Computed values

Crystal; Case; Method; Remark; Result
silicon vacancy close to the Si(001)/Si2N2O interface; 0.9 Å inside Si, measured from interface 1, 2 N + 2 Si bonded; HSE06 hybrid DFT; "one site in one model; a nearby site is lower; a lower state of another sort isn't counted; includes a wider rearrangement of the stack; the carrier is trapped on other atoms nearby; its rebonding leaves an atom further out short of a bond; this method missed its lab check"; "effective correlation energy U_eff at charge state +1 0.25 eV; effective correlation energy U_eff at charge state 0 0.53 eV; effective correlation energy U_eff at charge state -1 0.26 eV"
reaction Ir(hfac)(CO)2* → Ir(CO)2* + hfac* on Ir(111) precovered with 6.2 CH3 per nm²; 1.61 nm² cell, hfac: hexafluoroacetylacetonate; harmonic transition-state theory on RPBE//rev-vdW-DF2; "the barrier may be too high, as the path starts above the reactants' lowest state; may be too fast, as any rise to the separated fragments isn't counted; the reactant is unbound in this method, so this means little"; "base-10 logarithm of the forward reaction rate constant in s⁻¹ at 200 °C -21.7; base-10 logarithm of the forward reaction rate constant in s⁻¹ at 300 °C -15.7; base-10 logarithm of the forward reaction rate constant in s⁻¹ at 400 °C -11.4"
Si(111) surface with each topmost Si atom capped by one CH3; "surface C atom (bonded to 3 H, and to C of the adsorbate; 0.9 Å above the adsorbate-free surface's top heavy atom) beside reacted CF2 (turned into C2H3F2 (with CH3 from the slab, on Si)), adsorption density 0.87 nm⁻²"; HSE06 ΔSCF on r²SCAN+rVV10 geometries; other products may be lower; C 1s core ionization energy (relative to the vacuum level of the surface with no adsorbate, calibrated using one experimental peak) 289.14 eV
bare (0001)-oriented Ru; "band of the skeletal bend at N bonded to two C, Ru and Ta (mixed with the skeletal bend at Ta bonded to four N and three Ru; the lower in wavenumber of 2 such; 3 modes per cell) at the reacting site after the step Ta(NMe2)5 → Ta(NMe2)4* + NMe2*, supercell cross-section 1.0 nm²"; DFT (PBEsol); "such values missed their lab check in r2SCAN+rVV10; another conformer than in r2SCAN+rVV10; the product may have lower forms"; intensity-weighted band centre (harmonic) 469 cm⁻¹
α-AlF3(11-20); ligand transfer F* + SiCl2(CH3)2 → Cl* + SiFCl(CH3)2, which hands Cl to a top Al atom (originally bonded to 5 F), 1.39 nm² cell; ωB97M-V//r²SCAN+rVV10; not checked against measurements; "relative energy of the most stable bound configuration found, referenced to the separated reactants -1.54 eV; reaction energy from the most strongly bound state found to the separated products 1.33 eV"
Ge (Fd-3m) doped with 0.781 at.% substitutional Mg (3.4×10²⁰ cm⁻³); neutral dopants on a regular lattice, r2SCAN cell of the dopant-free crystal, SOC off, L valley used for the CBM; LAK on r²SCAN geometries; not checked against measurements; εv − εF for the undoped host with a jellium background at matched hole concentration 0.321 eV
H interstitial in low-density amorphous InGaZnO4 (5.24 g/cm³); EF at CBM, ½H2 as reference state, 168-atom structure no. 2; HSE06 hybrid DFT; "a learned potential made the glass; not checked against measurements"; defect formation energy at the lowest-energy site (q = -1, OH beside two trapped electrons) 0.05 eV
amorphous InGaO_x (In/Ga = 1/5); "O atom (of a hydroxyl; neighbours Ga at 2.19 Å (which has 6 O), In at 2.25 Å (5 O), In at 2.31 Å (6 O); H at 0.971 Å; 0.97 Å from the defect) at interstitial H (charge +1; as a hydroxyl; nearest metals Ga at 2.5 Å, In at 2.6 Å, Ga at 2.6 Å, In at 2.6 Å and Ga at 2.7 Å)"; LAK on r²SCAN geometries; "such values missed their lab check; a learned potential made the glass"; "C_Q (e²qQ/h) of ¹⁷O -6.55 MHz; ηQ 0.34"
the reactant complex of the gas-phase ligand exchange MoO2Br2 + In(CH3)3 → MoO2(CH3)Br + In(CH3)2Br; singlet; r²SCAN-D4//ωB97X-D3(BJ); not checked against measurements; enthalpy relative to the separated reactants at 298 K -28.2 kJ/mol
gas-phase ligand-exchange reaction GeCl4 + Ga(CH3)3 → GeCl3CH3 + Ga(CH3)2Cl; -; PBE0-D3(BJ)//ωB97X-D3(BJ); not checked against measurements; enthalpy of activation at 298 K (singlet pathway, from separated reactants) 67.7 kJ/mol
pre-reaction complex of the gas-phase protolysis WCl5 + PH3 → W(PH2)Cl4 + HCl; multiplicity = 2; ωB97X-D3(BJ); -; "hydrogen–chlorine distance for the bond that the reaction forms 3.12 Å; H-Cl MBO (bond formed on reaction) 0.00"
hexagonal La2O3; O_i-Ge_La associate, charge -1, C1 but nearly Cs symmetry, atom: the defect's O, with 1 Ge, 3 La and 7 O as neighbours; r2SCAN meta-GGA; "the structure may be metastable in r2SCAN; the structure changed as it relaxed"; "Einstein frequency along the stiffest axis (all other atoms fixed) 720 cm⁻¹; Einstein-oscillator wavenumber ν̃_E for one atom vibrating along its second-stiffest axis in an otherwise rigid lattice 372 cm⁻¹; lowest principal Einstein frequency of the atom with the rest of the lattice held fixed 332 cm⁻¹"
fluorinated monoclinic HfO2(-111) surface at a F coverage of 18.3 nm⁻²; "reaction Hf* + 4 F* + 3 Hdmae(g) → Hf vacancy + HfF(dmae)3(g) + 3 HF(g) (dmae = 2-dimethylaminoethoxide) at a top Hf atom (originally bonded to 6 F; already out on the surface, 6.3 Å from its lattice site), rebuilt surface structure, A_cell = 1.31 nm²"; RPBE//r²SCAN+rVV10; "r2SCAN+rVV10 missed its lab check on which materials etch; the surface has many rebuilt forms, and lower ones may exist; the surface is metastable, as it has a lower form"; overall reaction energy, normalized per atom removed 2.52 eV
amorphous InZnO_x (In/Zn = 2/1); Zn atom (bonded to 4 O at 1.90 to 2.02 Å) (the higher in coupling of 2 such), quenched structure 8, no defects; r2SCAN meta-GGA; "such values missed their lab check; a learned potential made the glass"; "⁶⁷Zn quadrupolar coupling constant C_Q 21.0 MHz; ηQ 0.32"
adsorbate-free Ti (0001) facet; "C atom (in C2H5O; bonded to 2 H, O and C) of reacted EtOH (split into C2H5O (on Ti) and H (on Ti)), adsorption density 0.84 nm⁻²"; r²SCAN+rVV10; other products may be lower; "shortest C–H bond length 1.09 Å; distance from C to its farthest bonded H neighbor 1.10 Å; d_C-O 1.45 Å; bonded C–C distance 1.51 Å; vertical distance above the highest heavy atom of the adsorbate-free surface 2.7 Å"
gas-phase reaction CoCp(CO) + Si(OOH)(OSiH3)3 → CoH(OOSi(OSiH3)3)Cp(CO); "second reactant: a molecular model of a hydroperoxide; surface modeled: silica"; ωB97M-V//ωB97X-D3(BJ); not checked against measurements; enthalpy of activation at 298 K (singlet pathway, from separated reactants) 63.5 kJ/mol